Computed values

Q: What does r2SCAN give for AlYB₂O₆ [C2/c]?
A: The modulus of elasticity in shear is 144 GPa and the Young's modulus of elasticity is 355 GPa.

Q: What does r2SCAN+rVV10 give for NiZnP₂S₆(203̄) [Cc]?
A: The surface energy per unit area is 0.39 J m-2.

Task: estimate the r2SCAN result for Hf₃Sr₈Ge₅O₂₄(100) [Pm3̄m].
Answer: surface energy per unit area 1.21 J m-2

Task: estimate the r2SCAN result for Be₁₂Pt [I4/mmm].
Answer: formation energy from the elements -0.09 eV/atom